First-principles data

Calculations on WMoTe₄ [R3m] with rVV10 yield an atomic volume of 26.7 A^3/atom.